Computed values

1. MgTe<sub>3</sub>Zn<sub>2</sub> (#44): LAK computed minimum vertical band gap 2.443 eV
2. PdCoNi (P-6m2): EAM (force field) (remark: without LO-TO splitting) highest phonon wavenumber at q = 0 (without LO–TO splitting) 276 1/cm
3. ordered Na<sub>0.5</sub>K<sub>0.5</sub>NbO<sub>3</sub> (#146): WC (remark: doubtful) orientationally averaged effective hole mass (harmonic average) 1.548 m₀
4. CdO<sub>2</sub>Pb (#99), at p = 3 GPa: rev-vdW-DF2 a 4.238 Å, c-axis lattice parameter 3.641 Å, density 8.930 g/cm³, nearest-neighbor distance averaged over all atoms 2.261 Å, smallest first-neighbour distance of cadmium 2.213 Å, maximum distance from Cd to its first-shell neighbors 2.213 Å
5. O<sub>6</sub>PbSr<sub>2</sub>Ti (#99), +4.5% shear, axes [110] and [001]: DFT (LDA) (remark: doubtful: it relaxed to a cell whose proportions differ from the given one's by over 8%) average electron effective mass 0.32 m₀
6. CO<sub>4</sub>Sn (#9), (001) in-plane biaxial strain of +2%: DFT-PBEsol volume 12 Å³ per atom
7. ordered AlSe<sub>0.5</sub>S<sub>0.5</sub> (#187), (0001) in-plane biaxial strain of +3%: PBE+D3(BJ) a 3.745 Å, c-axis lattice parameter 15.72 Å, density 2.869 g/cm³, nearest-neighbor distance averaged over all atoms 2.413 Å, smallest first-neighbour distance of sulfur 2.370 Å, maximum distance from S to its first-shell neighbors 2.370 Å
8. Al<sub>16</sub>Eu<sub>6</sub>Pd<sub>7</sub> (#225): PBE+U E<sub>f</sub> -0.6 eV/atom
9. F<sub>2</sub>HLi (#166): DFT-PBE E<sub>f</sub> -2.3 eV/atom [experimental value: formation enthalpy = -225.22 kcal/mol, or -2.4416 eV/atom (298 K)]
10. CaCu<sub>2</sub>P<sub>2</sub> (#139): DFT-PBE volume 16 Å³ per atom
11. MnP-type GeNi: DFT-PBE electronic density of states near the Fermi level (within about 0.2 eV) 0.300 states/eV per atom
12. Al<sub>2</sub>In<sub>3</sub>N<sub>6</sub>Sc (#8): PET-OMAD-S (machine-learned potential) volume 13 Å³ per atom
13. ClNi<sub>3</sub>SbY<sub>2</sub> (#160): DFT-PBEsol E<sub>f</sub> -0.6 eV/atom
14. CNa<sub>2</sub>Ni<sub>2</sub>S (#99): DFT-PBEsol volume 17 Å³ per atom
15. Ba<sub>6</sub>LiSc (#187): DFT-PBE E<sub>f</sub> 0.2 eV/atom
16. Mg2CdZn3O6 (P3m1): r2SCAN+D4 average electron effective mass 0.29 m₀